crystal, space group, case, functional, remark, result, lab value
Zn3RbCs2H9, R-3m, -, r2SCAN, -, minimum optical phonon frequency ω_min at the Γ point (imaginary modes negative) -632.8 cm-1, -
Pt2AuAl, P4/mmm, -, optB88-vdW, doubtful, mean magnitude of the group velocity on the Fermi surface 4.600 10⁵ m/s, -
ordered Sn0.5Ge2.5C, Cmm2, at 8 GPa, GFN1-xTB (tight binding), doubtful: it relaxed to a cell whose proportions differ from the given one's by over 8%; without LO-TO splitting, highest phonon wavenumber at q = 0 (without LO–TO splitting) 658 cm-1, -
MgGeO3, C2/m, -, PBEsol, -, "speed of sound (shear waves, polycrystal) 4.008 km/s; Debye temperature from elastic constants 598.9 K", "MgGeO3 (ilmenite structure, R-3): transverse speed of sound 4.21 km/s (polycrystal)"
LaBi2O4Br, P4/mmm, +1.6% uniaxial strain along [100], PET-OMAD-S (machine-learned potential), -, elastic strain energy 2.134 meV/atom; uniaxial stress (tension positive) 2.062 GPa, -
Al2In3P4Sb, R3m, "+4.5% biaxial strain in the (0001) plane, other dimensions held", PBEsol, -, average DOS within approximately ±0.2 eV of the Fermi level 0.036 states/eV per atom; elastic strain energy 43.16 meV/atom; mean in-plane normal stress in the tension-positive convention 5.639 GPa, -
WPd2In, P4/mmm, -, LDA, -, average DOS within approximately ±0.2 eV of the Fermi level 0.608 states/eV per atom, -
SnZn6O8, Fm-3m, -, LDA, -, calculated smallest direct gap 1.065 eV, -